Computed values

[HSE06-D3(BJ)//r2SCAN+rVV10 with a CCSD(T) cluster correction] F/Si(110) at a coverage of one F on every top-layer Si atom, etch step (*Si)(*SiF)2SiF + F2(g) → (*Si)(*SiF)SiF2 + *SiF2 (F2 breaking the Si-Si chain bond), 1.25 nm² surface cell (remark: not checked against measurements): reactant adsorption energy (negative if bound) = -0.08 eV
[HSE06-D3(BJ)//r2SCAN+rVV10] amorphous SiO2 with a surface F coverage of 4.1 nm⁻², etch step (*O)SiF3 + HCl(g) → *OH + SiClF3(g) (HCl breaking the last Si-O back bond; once the site has reacted with 2 HF), at the silicon atom originally bound to fluorine at 1.56, 1.57 and 1.57 Å and to oxygen at 1.60 Å, with the 1.60 Å bond being cleaved, 1.45 nm² slab model (remark: not checked against measurements; one patch of a glass that a learned potential made; one site of one small amorphous model; the surface is metastable, as it has a lower form): reactant adsorption energy (negative if bound) = -0.23 eV, energy of reaction for infinitely separated reactants and products = 0.51 eV, final-state energy relative to the separated reactants (products still adsorbed) = 0.12 eV, desorption energy of the gas-phase product = 0.39 eV
[RPBE//r2SCAN+rVV10] bare Ge(111)-(2×2) surface with adatoms, reaction P(SiH3)3(g) → P(SiH3)2* + SiH3* (dissociative adsorption; P(SiH3)2 goes to the Ge adatom and SiH3 to the Ge rest atom) at an adatom and the nearest rest atom (bare Ge and bare Ge), 1.66 nm² surface cell (remark: not checked against measurements): adsorption energy before reaction (negative if bound) = 0.58 eV, E_rxn (product vs. separated reactants) = -0.45 eV
[r2SCAN+rVV10] β-Si3N4(0001) at a coverage of 6.0 F nm⁻² plus 6.0 NH nm⁻², ligand transfer F* + Si(CH3)3(NMe2) → NMe2* + SiF(CH3)3, which hands NMe2 to a top Si atom (originally bonded to 3 N and 1 F), 1.50 nm² surface cell (remark: not checked against measurements): adsorption energy before reaction (negative if bound) = -0.52 eV, reaction energy at infinite separation of both reactants and products = -0.13 eV, E(adsorbed products) − E(separated reactants) = -0.66 eV, E_des of the gaseous product = 0.53 eV